Computed values

## lanthanum platinum gallium oxide (LaPtGaO6) (P312, No. 149)
PBEsol results
formation energy: -1.67 eV/atom

## ordered In0.25Ga0.75Sb0.25As0.75 (P3m1, No. 156)
HSE06 results
remark: doubtful: it includes the strain energy of another functional's geometry
formation energy: -0.35 eV/atom

## ordered Sn0.25Ge0.125Si0.625 (Ima2, No. 46)
HSE06 results
formation energy: 0.13 eV/atom

## KU2Se6 (Immm)
r2SCAN results
formation energy: -1.38 eV/atom

## niobium hafnium platinum selenide (NbHfPt2Se8) (C2/m, No. 12)
rVV10 results
formation energy: -0.66 eV/atom

## ordered Cs0.5K0.5CaAs (P4mm, No. 99)
TPSS results
remark: doubtful: it includes the strain energy of another functional's geometry
formation energy: -0.91 eV/atom

## YIn2Ga2P5 (Immm)
PBEsol results
formation energy: -0.27 eV/atom

## MgNb2B6 (P6/mmm)
PBEsol results
formation energy: -0.64 eV/atom

## lead magnesium sulfide (Pb3MgS4) (Pmm2, No. 25)
r2SCAN results
formation energy: -0.85 eV/atom

## In5N2As2Sb (Cm, No. 8)
WC results
remark: doubtful: it includes the strain energy of another functional's geometry
formation energy: 0.01 eV/atom

## Hf3Co2Ag3 intermetallic (P-62m, No. 189)
HSE06 results
remark: doubtful: it includes the strain energy of another functional's geometry
formation energy: -0.07 eV/atom

## Ti6GaSn intermetallic (Pmm2, No. 25)
PBEsol results
formation energy: -0.33 eV/atom

## In4NPAs2 (P3m1, No. 156)
AM05 results
remark: doubtful: it includes the strain energy of another functional's geometry
formation energy: 0.01 eV/atom

## manganese nickel antimonide (Mn2Ni9Sb) (P4/mmm, No. 123)
N12 results
remark: doubtful: it includes the strain energy of another functional's geometry
formation energy: -0.16 eV/atom

## LiCoC2O6 (R-3, No. 148)
WC results
remark: doubtful: it includes the strain energy of another functional's geometry
formation energy: -1.47 eV/atom

## VRe7 (P4/mmm)
PBEsol results
formation energy: 0.12 eV/atom

## strontium lead niobium oxide (SrPbNb4O12) (P2/m, No. 10)
r2SCAN results
formation energy: -2.90 eV/atom

## ScCd2Zn intermetallic (Fm-3m, No. 225)
PBEsol results
formation energy: -0.19 eV/atom

## Ta8Ni3Pt intermetallic (I4_122, No. 98)
PBEsol results
formation energy: -0.30 eV/atom

## barium indium silicide (BaIn6Si2) (P4/mmm, No. 123)
optPBE-vdW results
formation energy: -0.08 eV/atom

## ScCdGa intermetallic (P-6m2, No. 187)
HSE06 results
remark: doubtful: it includes the strain energy of another functional's geometry
formation energy: -0.41 eV/atom

## CsInCuSe2 (Cmme)
MACE-MPA-0 (machine-learned potential) results
remark: doubtful: it relaxed to a cell whose proportions differ from the given one's by over 8%
formation energy: -0.44 eV/atom

## Sr2PtHg intermetallic (R3m, No. 160)
HSE06 results
formation energy: -0.58 eV/atom

## MgGaInSe2STe (P1, No. 1)
HSE06 results
formation energy: -0.83 eV/atom

## RbYBiH (R3m)
r2SCAN results
formation energy: -0.57 eV/atom

## Pd2Al3 (P63/mmc)
optB88-vdW results
remark: doubtful: it includes the strain energy of another functional's geometry
formation energy: -0.62 eV/atom

## niobium molybdenum oxide (Nb2MoO6) (P-31m, No. 162)
MS-PBEl results
remark: doubtful: it includes the strain energy of another functional's geometry
formation energy: -2.08 eV/atom

## tin zinc selenide (SnZnSe2) (I-42d, No. 122)
optB86b-vdW results
formation energy: -0.40 eV/atom

## LaNi3PtAl6 (Amm2)
SevenNet-0 (machine-learned potential) results
formation energy: -0.74 eV/atom

## ordered Hf0.5Ti0.5ZrPtSi3 (Cm, No. 8)
r2SCAN-L results
remark: doubtful: it includes the strain energy of another functional's geometry
formation energy: -0.53 eV/atom

## silver gallium tin selenide (AgGaSnSe4) (Imma, No. 74)
r2SCAN results
formation energy: -0.42 eV/atom

## Sr4AgAu2Bi intermetallic (R-3m, No. 166)
r2SCAN results
formation energy: -0.74 eV/atom